Relaxed structures from a DFT study of an N vacancy near the interface of SiO2 on the polar faces of Al0.25Ga0.75N

They can include metastable forms and reference structures, such as a clean host or a free molecule. Learned potentials proposed many of the starting structures, and made any amorphous part.

A reaction's end (Al20Ga59H7N74O73Si33, charge +2), relaxed in r2SCAN:
266
Lattice="11.4786 0 0 -0.4415 11.4701 0 0.8757 -0.6175 24.9292" pbc="T T T"
N 2.306 8.828 0.443
N 8.496 7.159 0.484
N 4.619 11.054 0.572
N 9.406 4.152 0.682
N 6.242 4.893 0.743
N 3.296 5.714 0.717
N 0.162 6.439 0.695
N 5.42 7.926 0.677
N 1.04 3.394 0.837
N 10.765 9.544 0.832
N 1.88 0.412 0.858
N 10.384 1.14 0.918
N 7.227 1.909 0.862
N 4.136 2.698 0.943
N 7.787 10.316 0.866
Ga 8.032 5.396 1.241
Ga 1.919 7.024 1.249
Ga 10.293 7.696 1.213
Ga 4.094 9.292 1.177
Ga 6.784 0.09 1.288
Ga 3.741 0.851 1.254
Ga 11.158 4.695 1.32
Ga 7.221 8.49 1.269
Al 1.06 10.059 1.251
Al 0.603 1.66 1.438
Ga 9.021 2.391 1.385
Ga 2.788 3.975 1.412
Al 5.019 6.168 1.363
Al 9.515 10.857 1.378
Ga 5.911 3.174 1.488
N 8.04 5.451 3.242
N 10.278 7.717 3.206
N 7.169 8.485 3.246
N 4.117 9.231 3.234
N 1.113 9.982 3.186
N 6.774 0.096 3.297
N 3.727 0.863 3.269
N 0.639 1.648 3.311
N 8.979 2.404 3.342
N 11.177 4.687 3.276
N 5.012 6.224 3.276
N 1.978 7.013 3.251
N 9.487 10.804 3.279
N 5.915 3.21 3.408
N 2.815 3.998 3.353
Ga 7.715 10.286 3.721
Al 5.433 7.981 3.848
Ga 10.804 9.487 3.828
Ga 4.559 11.034 3.838
Ga 1.95 0.325 3.853
Ga 10.34 1.139 3.895
Ga 7.217 1.892 3.947
Ga 4.127 2.664 3.929
Ga 1.039 3.44 3.932
Ga 9.401 4.214 3.909
Al 6.326 4.981 3.91
Al 3.265 5.748 3.896
Ga 0.169 6.476 3.858
Ga 8.525 7.218 3.883
Al 2.381 8.755 3.863
H 6.529 9.968 5.4
N 1.96 0.326 5.809
N 10.319 1.107 5.843
N 6.331 4.989 5.813
N 3.236 5.751 5.806
N 0.187 6.449 5.841
N 8.536 7.239 5.849
N 5.427 8.043 5.784
N 2.399 8.73 5.801
N 10.78 9.498 5.79
N 7.42 10.279 5.827
N 7.202 1.88 5.894
N 4.128 2.638 5.875
N 0.999 3.44 5.869
N 9.453 4.215 5.863
Al 1.918 6.96 6.424
Ga 3.73 0.823 6.457
Ga 0.644 1.63 6.473
Ga 9.006 2.421 6.463
Ga 5.892 3.217 6.495
Ga 2.781 3.951 6.459
Al 11.191 4.697 6.455
Ga 8.092 5.447 6.526
Ga 4.999 6.221 6.517
Ga 10.317 7.727 6.473
Al 4.093 9.141 6.499
Ga 1.072 10.028 6.465
Ga 9.581 10.809 6.471
Al 6.811 0.226 6.58
Ga 7.189 8.382 6.592
N 11.19 4.669 8.336
N 1.934 6.963 8.316
N 6.753 0.119 8.411
N 3.683 0.877 8.412
N 0.651 1.568 8.409
N 8.979 2.383 8.374
N 5.869 3.235 8.442
N 2.813 3.916 8.389
N 10.282 7.772 8.414
N 4.176 9.239 8.37
N 1.063 10.092 8.421
N 9.419 10.76 8.358
N 8.04 5.444 8.474
N 5.058 6.251 8.503
N 7.136 8.47 8.504
Al 4.121 2.678 8.948
Ga 10.31 1.107 8.992
Ga 1.033 3.389 9.048
Ga 9.428 4.168 9.034
Ga 0.129 6.461 8.962
Ga 2.361 8.75 8.954
Ga 7.659 10.274 9.036
Al 1.961 0.366 9.062
Ga 7.214 1.944 9.066
Ga 3.266 5.683 9.053
Ga 8.537 7.224 9.146
Ga 10.78 9.53 9.11
Ga 4.546 11.049 9.069
Al 6.323 4.956 9.154
Al 5.416 8 9.194
N 4.091 2.724 10.777
N 10.302 1.11 10.881
N 9.437 4.101 10.935
N 0.159 6.491 10.878
N 2.363 8.682 10.876
N 7.702 10.292 10.934
N 2.007 0.392 11.001
N 7.258 1.921 10.995
N 0.993 3.304 10.985
N 3.201 5.72 11.028
N 4.535 11.024 11.032
N 6.318 4.933 11.104
N 8.544 7.242 11.071
N 10.832 9.586 11.09
Al 1.875 6.949 11.246
N 5.341 8.081 11.159
Ga 6.8 0.115 11.544
Ga 11.201 4.669 11.539
Ga 3.816 1.014 11.562
Al 0.556 1.533 11.572
Al 9.031 2.369 11.577
Ga 5.815 3.087 11.604
Ga 1.188 10.063 11.624
Ga 9.439 10.834 11.6
Ga 2.749 3.885 11.664
Ga 8.164 5.401 11.685
Ga 7.221 8.537 11.711
Al 3.941 9.34 11.692
Ga 4.974 6.209 11.824
Ga 10.341 7.74 11.774
O 5.051 1.957 13.031
O 2.652 9.784 13.112
O 11.719 0.912 13.175
H 2.802 3.764 13.179
O 6.954 -0.062 13.306
O 9.334 2.12 13.258
O 11.405 5.151 13.267
H 10.562 7.874 13.283
O 8.711 5.24 13.383
O 7.525 8.911 13.47
O 4.989 6.016 13.636
O 9.093 11.024 13.732
Si 10.314 1.069 13.979
Si 7.498 10.403 14.066
Si 10.099 5.231 14.205
O 3.266 7.7 14.547
Si 5.197 2.272 14.653
O 6.385 3.404 14.742
Si 2.999 9.282 14.686
O 4.401 10.037 14.888
Si 4.124 6.364 14.959
O 3.727 2.731 15.137
O 10.163 3.982 15.215
O 2.978 5.24 15.238
O 10.106 6.548 15.177
O 10.644 1.443 15.507
O 5.6 1.012 15.561
O 6.913 10.474 15.579
O 1.154 3.232 15.687
Si 2.683 3.756 15.83
O 1.902 9.539 15.836
O 7.752 5.598 15.87
Si 5.36 10.912 15.862
Si 11.071 2.946 16.027
Si 7.115 4.085 16.044
O 5.017 6.618 16.323
Si 8.947 6.672 16.285
O 8.644 8.272 16.51
O 10.931 9.654 16.645
O 8.122 3.021 16.729
O 5.897 4.295 17.099
Si 0.972 9.39 17.179
Si 9.482 9.393 17.349
O 4.844 10.565 17.342
O 2.974 3.788 17.395
O 10.61 3.064 17.583
Si 5.57 5.785 17.647
O 8.628 10.749 17.621
O 9.457 6.179 17.742
O 1.079 7.928 17.914
Si 9.048 2.973 18.073
O 1.434 10.53 18.257
O 6.905 6.291 18.468
O 4.376 5.651 18.717
Si 3.126 4.616 18.753
Si 5.36 -0.457 18.896
Si 8.468 0.04 18.946
O 8.859 1.594 18.869
Si 8.409 5.784 18.916
O 9.884 8.912 18.851
O 1.817 5.537 18.987
O 6.893 -0.085 19.136
O 4.485 0.896 19.125
O 8.552 4.171 19.063
Si 1.374 7.063 19.279
Si 1.68 -0.367 19.778
O 3.398 3.442 19.818
O 4.445 9.728 19.787
O 2.091 1.185 19.973
O 2.591 7.814 20.036
Si 3.576 1.861 20.078
Si 9.944 9.845 20.187
O 11.188 10.868 20.211
O 8.881 6.501 20.284
O 11.562 6.898 20.269
O 8.648 10.789 20.263
Si 3.264 9.115 20.712
O 2.149 10.281 20.835
Si 10.169 7.132 21.04
O 10.014 8.722 21.333
O 4.319 1.896 21.517
O 5.81 -0.241 22.048
O 3.656 8.68 22.244
Si 5.253 1.162 22.578
O 10.106 6.454 22.554
O 6.161 8.627 23.145
O 5.353 4.179 23.23
O 1.561 7.305 23.237
O 11.49 4.259 23.281
O 2.753 4.685 23.348
O 6.446 1.931 23.379
O 10.18 1.904 23.388
O 8.787 4.115 23.389
O 7.396 6.238 23.39
O 1.56 0.876 23.484
O 4.675 6.604 23.532
Si 2.705 8.373 23.532
Ga 6.019 10.366 23.472
O 8.202 -0.571 23.603
O 8.728 8.311 23.6
O 4.154 0.613 23.736
Ga 7.024 3.715 23.705
Ga 1.191 5.565 23.652
Si 8.959 6.718 23.661
O 1.99 9.845 23.693
O 10.346 10.337 23.661
Ga 11.291 0.594 23.849
Si 10.212 3.454 23.786
Si 4.204 5.068 23.835
Si 6.149 7.224 23.816
Si 2.722 -0.067 24.016
Si 8.868 9.841 24.005
H 1.947 2.771 24.74
H 11.597 9.006 24.738
H 8.065 1.276 24.764
H 5.117 2.134 24.858

A reaction's end (Al20Ga59H7N74O73Si33, charge +2), relaxed in r2SCAN:
266
Lattice="11.4786 0 0 -0.4415 11.4701 0 0.8757 -0.6175 24.9292" pbc="T T T"
N 2.286 8.83 0.433
N 8.49 7.162 0.48
N 4.619 11.062 0.572
N 9.398 4.147 0.683
N 6.238 4.884 0.742
N 3.285 5.711 0.715
N 0.152 6.439 0.694
N 5.414 7.925 0.682
N 1.03 3.39 0.841
N 10.744 9.553 0.838
N 7.78 10.32 0.845
N 1.87 0.41 0.857
N 10.371 1.127 0.921
N 7.22 1.895 0.874
N 4.129 2.7 0.946
Ga 4.074 9.299 1.148
Ga 3.731 0.852 1.246
Ga 8.028 5.397 1.235
Ga 1.91 7.025 1.242
Ga 10.287 7.702 1.213
Ga 6.787 0.074 1.316
Ga 11.149 4.694 1.32
Al 5.012 6.158 1.344
Ga 7.227 8.505 1.266
Al 1.04 10.061 1.253
Al 0.588 1.653 1.439
Ga 9.015 2.385 1.389
Ga 2.777 3.973 1.413
Al 9.485 10.852 1.417
Ga 5.907 3.165 1.488
N 8.036 5.449 3.241
N 10.272 7.719 3.206
N 7.161 8.482 3.236
N 4.088 9.236 3.197
N 1.093 9.985 3.186
N 6.764 0.081 3.318
N 3.711 0.867 3.264
N 0.626 1.646 3.311
N 8.975 2.402 3.345
N 11.171 4.687 3.276
N 5.004 6.214 3.265
N 1.972 7.013 3.25
N 9.445 10.796 3.303
N 5.911 3.206 3.412
N 2.809 3.999 3.359
Al 5.412 7.981 3.729
Ga 10.78 9.496 3.845
Ga 4.542 11.036 3.815
Ga 1.935 0.325 3.855
Ga 10.329 1.126 3.914
Ga 7.216 1.881 3.947
Ga 4.122 2.66 3.926
Ga 1.029 3.435 3.931
Ga 9.396 4.21 3.909
Al 6.326 4.978 3.897
Al 3.259 5.75 3.883
Ga 0.16 6.478 3.856
Ga 8.518 7.219 3.874
Al 2.361 8.761 3.855
Ga 7.677 10.267 3.881
H 5.796 9.219 5.411
N 5.446 8.28 5.684
N 1.956 0.331 5.81
N 6.339 4.987 5.809
N 3.258 5.772 5.806
N 0.196 6.446 5.84
N 8.545 7.236 5.845
N 2.374 8.738 5.797
N 10.772 9.509 5.803
N 10.336 1.114 5.857
N 7.215 1.853 5.893
N 4.135 2.63 5.875
N 1.005 3.446 5.87
N 9.454 4.22 5.865
N 7.619 10.298 5.872
Al 1.916 6.975 6.427
Al 6.915 0.15 6.544
Ga 3.731 0.803 6.453
Ga 0.636 1.625 6.476
Ga 9.023 2.415 6.461
Ga 5.91 3.17 6.492
Ga 2.777 3.932 6.458
Al 11.195 4.699 6.455
Ga 8.108 5.458 6.531
Ga 10.334 7.738 6.469
Al 4.012 9.235 6.518
Ga 1.033 10.043 6.468
Ga 9.467 10.791 6.453
Ga 4.981 6.061 6.588
Ga 7.315 8.492 6.591
N 11.199 4.672 8.338
N 1.941 6.967 8.317
N 6.771 0.107 8.391
N 3.694 0.879 8.41
N 0.668 1.576 8.414
N 8.991 2.383 8.375
N 5.88 3.236 8.437
N 2.827 3.924 8.386
N 10.291 7.775 8.415
N 4.175 9.241 8.373
N 1.074 10.097 8.427
N 9.449 10.767 8.384
N 8.049 5.447 8.476
N 5.067 6.255 8.503
N 7.15 8.48 8.497
Al 4.131 2.678 8.945
Ga 10.327 1.102 8.992
Ga 1.04 3.39 9.05
Ga 9.438 4.164 9.034
Ga 0.132 6.464 8.966
Ga 2.359 8.754 8.966
Ga 7.689 10.287 9.048
Al 1.973 0.37 9.065
Ga 7.227 1.931 9.053
Ga 3.254 5.688 9.067
Ga 8.548 7.228 9.147
Ga 10.788 9.542 9.112
Ga 4.566 11.058 9.063
Al 6.347 4.947 9.164
Al 5.432 8.019 9.183
N 4.101 2.728 10.773
N 10.314 1.118 10.885
N 9.446 4.104 10.936
N 0.168 6.493 10.882
N 2.37 8.683 10.884
N 7.713 10.295 10.945
N 2.017 0.397 11.006
N 7.267 1.921 10.987
N 1.004 3.309 10.987
N 3.21 5.725 11.03
N 4.547 11.028 11.027
N 6.328 4.935 11.103
N 8.553 7.246 11.071
N 5.352 8.083 11.148
N 10.845 9.587 11.101
Al 1.88 6.953 11.262
Ga 6.81 0.118 11.548
Ga 11.209 4.671 11.542
Ga 3.826 1.016 11.561
Al 0.565 1.537 11.576
Al 9.04 2.37 11.576
Ga 5.825 3.085 11.601
Ga 1.197 10.069 11.632
Ga 9.453 10.84 11.601
Ga 2.76 3.885 11.666
Ga 8.177 5.406 11.686
Ga 7.231 8.542 11.714
Al 3.951 9.345 11.689
Ga 4.985 6.215 11.823
Ga 10.35 7.746 11.778
O 5.056 1.955 13.027
O 2.664 9.794 13.112
O 11.724 0.917 13.179
H 2.82 3.774 13.18
O 6.958 -0.058 13.31
O 9.335 2.12 13.259
O 11.415 5.152 13.27
H 10.563 7.864 13.289
O 8.721 5.244 13.383
O 7.525 8.912 13.475
O 4.995 6.015 13.633
O 9.097 11.025 13.738
Si 10.316 1.071 13.981
Si 7.503 10.405 14.069
Si 10.108 5.232 14.207
O 3.268 7.697 14.531
Si 5.2 2.27 14.65
O 6.39 3.401 14.738
Si 3.006 9.281 14.683
O 4.41 10.027 14.892
Si 4.127 6.364 14.954
O 3.73 2.733 15.129
O 10.168 3.982 15.215
O 2.981 5.24 15.234
O 10.114 6.548 15.18
O 10.646 1.444 15.51
O 5.597 1.009 15.559
O 6.917 10.477 15.583
O 1.158 3.232 15.687
Si 2.687 3.756 15.826
O 1.907 9.532 15.832
O 7.756 5.597 15.865
Si 5.363 10.91 15.864
Si 11.075 2.947 16.029
Si 7.118 4.085 16.04
O 5.017 6.621 16.319
Si 8.95 6.671 16.284
O 8.647 8.271 16.507
O 10.934 9.652 16.639
O 8.124 3.02 16.727
O 5.898 4.297 17.091
Si 0.974 9.386 17.174
Si 9.486 9.393 17.346
O 4.845 10.564 17.343
O 2.982 3.786 17.39
O 10.611 3.065 17.584
Si 5.571 5.787 17.641
O 8.633 10.749 17.619
O 9.459 6.177 17.741
O 1.077 7.923 17.907
Si 9.049 2.972 18.072
O 1.439 10.526 18.25
O 6.906 6.292 18.463
Si 3.13 4.614 18.749
O 4.378 5.652 18.712
O 9.887 8.909 18.846
Si 5.363 -0.462 18.9
Si 8.472 0.036 18.945
O 8.859 1.592 18.867
Si 8.409 5.783 18.914
O 1.819 5.533 18.98
O 6.898 -0.092 19.136
O 4.491 0.892 19.13
O 8.55 4.17 19.06
Si 1.373 7.058 19.274
Si 1.683 -0.369 19.77
O 3.403 3.44 19.813
O 4.448 9.721 19.787
O 2.092 1.184 19.962
O 2.587 7.813 20.03
Si 3.576 1.859 20.076
Si 9.949 9.841 20.183
O 11.191 10.865 20.202
O 8.879 6.499 20.282
O 11.561 6.887 20.263
O 8.653 10.785 20.261
Si 3.262 9.111 20.709
O 2.153 10.282 20.828
Si 10.17 7.126 21.037
O 10.021 8.716 21.327
O 4.31 1.896 21.519
O 5.791 -0.247 22.052
O 3.643 8.67 22.242
Si 5.24 1.158 22.581
O 10.103 6.45 22.551
O 5.344 4.168 23.236
O 1.539 7.307 23.233
O 6.146 8.632 23.16
O 11.482 4.254 23.284
O 2.743 4.691 23.342
O 6.439 1.922 23.38
O 10.173 1.898 23.393
O 8.779 4.107 23.386
O 7.393 6.239 23.39
O 1.548 0.886 23.491
O 4.676 6.597 23.532
Si 2.681 8.377 23.525
Ga 6.026 10.376 23.475
O 8.208 -0.564 23.576
Ga 1.178 5.566 23.65
O 8.724 8.313 23.586
O 10.346 10.334 23.627
O 4.141 0.621 23.742
Ga 7.019 3.703 23.702
Si 8.956 6.723 23.657
O 1.975 9.853 23.68
Si 10.204 3.448 23.787
Si 4.196 5.065 23.831
Si 6.147 7.223 23.818
Ga 11.281 0.584 23.853
Si 2.709 -0.063 24.015
Si 8.869 9.846 23.988
H 1.937 2.765 24.743
H 11.563 9.029 24.745
H 8.058 1.252 24.775
H 5.11 2.14 24.861

A reaction's end (Al20Ga59H7N74O73Si33, charge +2), relaxed in r2SCAN:
266
Lattice="11.4786 0 0 -0.4415 11.4701 0 0.8757 -0.6175 24.9292" pbc="T T T"
N 2.302 8.83 0.443
N 8.495 7.167 0.482
N 4.624 11.054 0.577
N 9.408 4.156 0.681
N 6.242 4.896 0.74
N 3.296 5.714 0.719
N 0.161 6.442 0.694
N 5.422 7.928 0.681
N 1.038 3.391 0.841
N 10.758 9.553 0.84
N 7.792 10.311 0.847
N 1.887 0.41 0.863
N 10.386 1.121 0.922
N 7.23 1.899 0.878
N 4.133 2.697 0.948
Ga 8.032 5.404 1.233
Ga 1.919 7.027 1.247
Ga 10.293 7.704 1.213
Ga 4.092 9.291 1.177
Ga 6.796 0.065 1.298
Ga 3.748 0.846 1.261
Ga 11.162 4.699 1.318
Ga 7.224 8.5 1.287
Al 1.055 10.06 1.257
Al 0.603 1.652 1.438
Ga 9.036 2.388 1.361
Ga 2.785 3.978 1.412
Al 5.019 6.173 1.364
Al 9.495 10.845 1.419
Ga 5.908 3.179 1.473
N 8.041 5.451 3.238
N 10.279 7.72 3.205
N 4.112 9.23 3.23
N 1.107 9.984 3.19
N 6.779 0.081 3.301
N 3.734 0.862 3.279
N 0.641 1.643 3.312
N 9.012 2.41 3.334
N 11.182 4.692 3.275
N 5.012 6.223 3.277
N 1.979 7.015 3.251
N 7.164 8.481 3.253
N 9.45 10.791 3.305
N 5.924 3.207 3.404
N 2.814 3.999 3.356
Ga 7.26 1.886 3.821
Ga 10.791 9.494 3.847
Ga 4.565 11.019 3.843
Ga 1.953 0.321 3.854
Ga 10.347 1.112 3.898
Ga 4.124 2.669 3.921
Ga 1.036 3.437 3.932
Ga 9.406 4.228 3.889
Al 6.327 4.985 3.903
Al 3.266 5.753 3.896
Ga 0.17 6.486 3.856
Ga 8.525 7.223 3.882
Al 5.434 7.989 3.854
Al 2.377 8.759 3.866
Ga 7.675 10.258 3.891
H 6.039 1.561 5.493
N 1.956 0.329 5.811
N 10.319 1.101 5.846
N 6.995 1.767 5.841
N 6.331 5.005 5.812
N 3.238 5.755 5.808
N 0.187 6.455 5.84
N 8.534 7.246 5.844
N 5.42 8.048 5.778
N 2.401 8.739 5.802
N 10.785 9.511 5.803
N 4.132 2.644 5.879
N 0.992 3.44 5.87
N 9.44 4.226 5.852
N 7.635 10.284 5.867
Al 1.92 6.972 6.422
Ga 3.707 0.825 6.474
Ga 0.644 1.621 6.476
Ga 9.146 2.456 6.481
Ga 2.768 3.962 6.459
Al 11.2 4.714 6.45
Ga 8.087 5.482 6.529
Ga 5 6.26 6.518
Ga 10.313 7.745 6.467
Ga 7.191 8.482 6.516
Al 4.101 9.164 6.484
Ga 1.055 10.028 6.469
Ga 9.459 10.762 6.459
Al 6.882 0.02 6.58
Ga 5.839 3.317 6.564
N 8.957 2.372 8.349
N 11.179 4.665 8.331
N 1.932 6.961 8.315
N 6.763 0.09 8.41
N 3.685 0.877 8.42
N 0.651 1.57 8.411
N 2.811 3.916 8.388
N 10.283 7.773 8.413
N 4.177 9.238 8.364
N 1.071 10.093 8.427
N 9.443 10.759 8.386
N 5.863 3.239 8.47
N 8.035 5.443 8.473
N 5.059 6.25 8.504
N 7.137 8.476 8.472
Ga 10.315 1.085 8.994
Al 4.106 2.676 8.964
Ga 1.028 3.389 9.049
Ga 9.417 4.174 9.034
Ga 0.124 6.463 8.959
Ga 2.366 8.749 8.95
Al 1.96 0.363 9.07
Ga 7.199 1.915 9.053
Ga 3.266 5.687 9.053
Ga 8.528 7.238 9.127
Ga 10.787 9.534 9.111
Ga 7.686 10.255 9.051
Ga 4.549 11.039 9.069
Al 6.323 4.969 9.172
Al 5.428 8.006 9.179
N 4.086 2.723 10.787
N 10.299 1.116 10.882
N 9.432 4.095 10.93
N 0.156 6.487 10.874
N 2.365 8.68 10.874
N 7.707 10.287 10.947
N 2.005 0.393 11.008
N 7.255 1.914 10.982
N 0.991 3.305 10.984
N 3.2 5.718 11.028
N 4.535 11.023 11.032
N 6.318 4.932 11.111
N 8.541 7.242 11.059
N 10.837 9.583 11.098
Al 1.873 6.948 11.243
N 5.344 8.08 11.153
Ga 6.801 0.108 11.546
Ga 11.198 4.668 11.537
Ga 3.816 1.01 11.569
Al 0.554 1.535 11.574
Al 9.025 2.365 11.578
Ga 5.816 3.084 11.605
Ga 1.191 10.059 11.628
Ga 9.444 10.832 11.603
Ga 2.745 3.888 11.67
Ga 8.165 5.406 11.682
Ga 7.221 8.533 11.715
Al 3.943 9.336 11.689
Ga 4.972 6.213 11.825
Ga 10.337 7.739 11.768
O 5.055 1.953 13.032
O 2.653 9.783 13.11
O 11.71 0.915 13.175
H 2.794 3.767 13.185
O 6.953 -0.064 13.309
O 9.32 2.115 13.259
O 11.408 5.145 13.264
H 10.546 7.856 13.28
O 8.717 5.239 13.377
O 7.52 8.905 13.476
O 4.987 6.013 13.636
O 9.09 11.02 13.738
Si 10.305 1.068 13.981
Si 7.496 10.398 14.069
Si 10.103 5.229 14.203
O 3.266 7.698 14.545
Si 5.198 2.27 14.654
O 6.386 3.402 14.741
Si 2.999 9.28 14.685
O 4.4 10.036 14.887
Si 4.122 6.362 14.959
O 3.727 2.73 15.133
O 10.163 3.979 15.212
O 2.977 5.238 15.24
O 10.109 6.544 15.177
O 10.639 1.442 15.508
O 5.599 1.011 15.564
O 6.91 10.472 15.582
O 1.154 3.229 15.688
Si 2.683 3.753 15.83
O 1.903 9.537 15.835
O 7.754 5.596 15.865
Si 5.357 10.91 15.864
Si 11.071 2.944 16.027
Si 7.116 4.084 16.042
O 5.016 6.617 16.323
Si 8.948 6.67 16.283
O 8.646 8.27 16.505
O 10.933 9.653 16.641
O 8.122 3.019 16.727
O 5.898 4.294 17.096
Si 0.973 9.389 17.178
Si 9.483 9.391 17.346
O 4.838 10.561 17.342
O 2.978 3.781 17.394
O 10.608 3.063 17.583
Si 5.57 5.784 17.646
O 8.63 10.748 17.617
O 9.457 6.176 17.74
O 1.078 7.926 17.913
Si 9.047 2.97 18.072
O 1.436 10.529 18.255
O 6.905 6.29 18.466
O 4.377 5.647 18.716
Si 3.127 4.611 18.751
O 9.884 8.909 18.846
Si 5.359 -0.461 18.897
Si 8.469 0.035 18.943
O 8.857 1.59 18.867
Si 8.409 5.782 18.915
O 1.817 5.533 18.981
O 6.894 -0.092 19.132
O 4.488 0.893 19.127
O 8.55 4.169 19.061
Si 1.375 7.058 19.277
Si 1.681 -0.371 19.776
O 3.399 3.439 19.819
O 4.444 9.724 19.788
O 2.095 1.18 19.976
O 2.591 7.807 20.034
Si 3.578 1.858 20.08
Si 9.947 9.841 20.183
O 11.187 10.867 20.204
O 8.882 6.497 20.283
O 11.564 6.888 20.267
O 8.649 10.783 20.26
Si 3.262 9.109 20.712
O 2.146 10.273 20.833
Si 10.171 7.126 21.038
O 10.021 8.716 21.326
O 4.323 1.896 21.518
O 5.811 -0.241 22.052
O 3.652 8.674 22.244
Si 5.256 1.162 22.581
O 10.106 6.451 22.554
O 6.156 8.628 23.149
O 5.348 4.172 23.233
O 1.554 7.309 23.239
O 11.492 4.255 23.278
O 2.751 4.69 23.349
O 6.45 1.931 23.382
O 10.187 1.897 23.408
O 8.789 4.104 23.384
O 7.399 6.237 23.393
O 1.565 0.882 23.497
O 4.68 6.602 23.535
Si 2.7 8.376 23.532
Ga 6.028 10.368 23.474
O 8.209 -0.565 23.599
O 8.726 8.315 23.578
O 10.35 10.332 23.625
O 4.158 0.619 23.74
Ga 7.025 3.717 23.698
Ga 1.188 5.569 23.651
Si 8.96 6.727 23.66
O 1.991 9.851 23.691
Ga 11.298 0.578 23.849
Si 10.215 3.452 23.784
Si 4.204 5.068 23.836
Si 6.153 7.225 23.82
Si 2.728 -0.065 24.021
Si 8.875 9.842 23.993
H 1.945 2.766 24.743
H 11.579 9.029 24.747
H 8.065 1.257 24.779
H 5.106 2.13 24.862
